Calculated properties

According to r2SCAN+D3(BJ)-ATM, SrYBS4 (P21/m) has a computed largest energy gap near the Fermi level of 2.073 eV and a computed occupied-unoccupied gap of 2.073 eV. At the r2SCANh level, Va_N[0] (site 2 of 8) in InGa4Al3N8 (Cm) (32-atom cell) (remark: doubtful: the run may have ended in a false, metastable or unconverged electronic or spin state) shows a computed largest energy gap near the Fermi level of 2.334 eV, a computed occupied-unoccupied gap of 0.000 eV, a net spin magnetisation per cell of 0.500 Bohr magnetons and a maximum local spin moment of 0.067 Bohr magnetons. At the HSE06 level, fergusonite LuNbO4 shows a computed largest energy gap near the Fermi level of 5.148 eV and a computed occupied-unoccupied gap of 5.148 eV. According to r2SCAN+D3(BJ)-ATM, palmierite-type Ba3Nb2O8 has a computed largest energy gap near the Fermi level of 5.293 eV and a computed occupied-unoccupied gap of 5.293 eV.